[PBEsol] hafnium silicate (I4₁md, #109): CBM effective mass = 1.30 m₀
[mBJ] ScGaN2 (R-3m): CBM effective mass = 0.62 m₀
[rev-vdW-DF2] orthorhombic zinc tin nitride (Pna2₁, #33) (remark: doubtful: the gap is so narrow that the bands may be inverted): CBM effective mass = 0.04 m₀
[LDA] WMoSe2Te2 (P3m1), at 0.5 GPa: CBM effective mass = 0.45 m₀
[GLLB-SC] Li₂CuTeS₃I (Cm, #8), +2% (010) biaxial strain, out-of-plane dimension fixed: CBM effective mass = 0.43 m₀
[PBE+D3(BJ)] titanium disulfide (P6₃mc, #186), fixed SnS₂ cell (remark: doubtful: the gap is so narrow that the bands may be inverted): CBM effective mass = 0.42 m₀; vs experiment: TiS2 (C6 (CdI2 type), P-3m1): electron mass = 1.5 m_e (9e+20 carriers per cm³, 298 K, n-type, slightly Ti-rich)
[r2SCAN] AlHf₂TaO₈ (I4̄, #82): CBM effective mass = 1.34 m₀
[LDA] Zn₃S₂Se (P3m1, #156): CBM effective mass = 0.12 m₀